{"compound": "gas-phase ion-pair formation e⁻ + Sn(OH)(acac) → Sn(OH)⁺ + acac⁻ + e⁻", "system": "acac: acetylacetonato", "method": "r2SCAN-D4//ωB97X-D3(BJ)", "remark": "not checked against measurements", "thermodynamic energy threshold E_thr at 0 K [eV]": 7.98}
{"compound": "the gas-phase dissociative electron attachment e⁻ + OsOF → OsF⁻ + O", "method": "CCSD(T)//ωB97X-D3(BJ)", "remark": "not checked against measurements; some of this molecule's thresholds have a large triples correction", "thermodynamic energy threshold E_thr at 0 K [eV]": 4.26}
{"compound": "gas-phase dissociative electron attachment e⁻ + dmbd → CH3CCH2⁻ + CH3CCH2", "system": "parent molecule: 2,3-dimethyl-1,3-butadiene", "method": "CCSD(T)//ωB97X-D3(BJ)", "remark": "not checked against measurements", "thermodynamic energy threshold E_thr at 0 K [eV]": 4.01}
{"compound": "the gas-phase ion-pair formation e⁻ + MeNH2 → NHMe⁺ (rearranged) + H⁻ + e⁻", "system": "parent molecule: methylamine", "method": "B2GP-PLYP-D3(BJ)//ωB97X-D3(BJ)", "remark": "not checked against measurements", "thermodynamic energy threshold E_thr at 0 K [eV]": 9.57}
{"compound": "gas-phase dissociative electron attachment e⁻ + ZnH(OtBu) → ZnH + OtBu⁻", "method": "PBE0-D3(BJ)//ωB97X-D3(BJ)", "remark": "not checked against measurements", "thermodynamic energy threshold E_thr at 0 K [eV]": 1.96}
{"compound": "gas-phase ion-pair formation e⁻ + AlH3(PMe3) → AlH2(PMe3)⁺ + H⁻ + e⁻", "method": "PBE0-D3(BJ)//ωB97X-D3(BJ)", "remark": "not checked against measurements", "thermodynamic energy threshold E_thr at 0 K [eV]": 8.14}
{"compound": "gas-phase dissociative ionization e⁻ + Si(OEt)2 → Si(OEt) + OEt⁺ (rearranged) + 2 e⁻", "method": "r2SCAN-D4//ωB97X-D3(BJ)", "remark": "not checked against measurements", "thermodynamic energy threshold E_thr at 0 K [eV]": 10.93}
{"compound": "gas-phase dissociative electron attachment e⁻ + TiCl3(OEt) → TiCl2(OEt) + Cl⁻", "method": "r2SCAN-D4//ωB97X-D3(BJ)", "remark": "not checked against measurements", "thermodynamic energy threshold E_thr at 0 K [eV]": 0.73}
{"compound": "gas-phase ion-pair formation e⁻ + AlCl2(NEtMe) → AlCl(NEtMe)⁺ (rearranged) + Cl⁻ + e⁻", "method": "PBE0-D3(BJ)//ωB97X-D3(BJ)", "remark": "not checked against measurements", "thermodynamic energy threshold E_thr at 0 K [eV]": 8.07}
{"compound": "electron-impact cracking of CF2 gas to CF⁺ + F + 2e⁻", "method": "CCSD(T)//ωB97X-D3(BJ)", "thermodynamic energy threshold E_thr at 0 K [eV]": 14.35}
{"compound": "gas-phase ion-pair dissociation e⁻ + TiCl3(NSi2H6) → TiCl2(NSi2H6)⁺ (rearranged) + Cl⁻ + e⁻", "method": "ωB97M-V//ωB97X-D3(BJ)", "remark": "not checked against measurements", "thermodynamic energy threshold E_thr at 0 K [eV]": 7.77}
{"compound": "the gas-phase ion-pair formation e⁻ + Si(NEtMe)(OMe)3 → Si(NEtMe)(OMe)2⁺ + OCH3⁻ + e⁻", "method": "r2SCAN-D4//ωB97X-D3(BJ)", "remark": "not checked against measurements", "thermodynamic energy threshold E_thr at 0 K [eV]": 9.20}
{"compound": "gas-phase ion-pair formation e⁻ + SnMe(CF3) → SnMe⁺ + CF3⁻ + e⁻", "method": "CCSD(T)//ωB97X-D3(BJ)", "remark": "not checked against measurements", "thermodynamic energy threshold E_thr at 0 K [eV]": 7.52}
{"compound": "the gas-phase dissociative electron attachment e⁻ + WCl5(OH) → WCl5 + OH⁻", "method": "ωB97M-V//ωB97X-D3(BJ)", "remark": "not checked against measurements", "thermodynamic energy threshold E_thr at 0 K [eV]": 0.99}
{"compound": "ion-pair production in the gas phase (e + LaOF → LaO⁺ + F⁻ + e)", "method": "PBE0-D3(BJ)//ωB97X-D3(BJ)", "remark": "not checked against measurements", "thermodynamic energy threshold E_thr at 0 K [eV]": 8.07}
{"compound": "gas-phase dissociative electron attachment e⁻ + MoCl2(OEt) → MoCl(OEt)⁻ + Cl", "method": "B2GP-PLYP-D3(BJ)//ωB97X-D3(BJ)", "remark": "not checked against measurements", "thermodynamic energy threshold E_thr at 0 K [eV]": 2.87}
{"compound": "the gas-phase dissociative electron attachment e⁻ + P(OH)2 → P(OH)⁻ + OH", "method": "ωB97M-V//ωB97X-D3(BJ)", "remark": "not checked against measurements", "thermodynamic energy threshold E_thr at 0 K [eV]": 3.52}
{"compound": "gas-phase dissociative electron attachment e⁻ + Al(C5Me5) → Al + C5Me5⁻", "method": "PBE0-D3(BJ)//ωB97X-D3(BJ)", "remark": "not checked against measurements", "thermodynamic energy threshold E_thr at 0 K [eV]": 2.54}
{"compound": "the gas-phase ion-pair formation e⁻ + CClBr2I → CBr2I⁺ + Cl⁻ + e⁻", "method": "CCSD(T)//ωB97X-D3(BJ)", "remark": "not checked against measurements", "thermodynamic energy threshold E_thr at 0 K [eV]": 7.02}
{"compound": "the gas-phase dissociative electron attachment e⁻ + Ti(C5Me5) → Ti + C5Me5⁻", "method": "ωB97M-V//ωB97X-D3(BJ)", "remark": "not checked against measurements; a ground state's spin is unsure", "thermodynamic energy threshold E_thr at 0 K [eV]": 1.87}
{"compound": "dissociative electron capture by gaseous IrO(OH)2 to give Ir(OH)2⁻ and atomic oxygen", "method": "r2SCAN-D4//ωB97X-D3(BJ)", "remark": "not checked against measurements", "thermodynamic energy threshold E_thr at 0 K [eV]": 3.46}
{"compound": "gas-phase ion-pair formation e⁻ + ZnMe(OAc) → ZnMe⁺ + OAc⁻ + e⁻", "method": "PBE0-D3(BJ)//ωB97X-D3(BJ)", "remark": "not checked against measurements", "thermodynamic energy threshold E_thr at 0 K [eV]": 8.60}
{"compound": "the gas-phase dissociative ionization e⁻ + ZrF4(C2H4) → ZrF4 + C2H4⁺ + 2 e⁻", "method": "PBE0-D3(BJ)//ωB97X-D3(BJ)", "remark": "not checked against measurements", "thermodynamic energy threshold E_thr at 0 K [eV]": 10.51}
{"compound": "gas-phase dissociative ionization e⁻ + BMe2(StBu) → BMe(StBu) + CH3⁺ + 2 e⁻", "method": "ωB97M-V//ωB97X-D3(BJ)", "remark": "not checked against measurements", "thermodynamic energy threshold E_thr at 0 K [eV]": 14.00}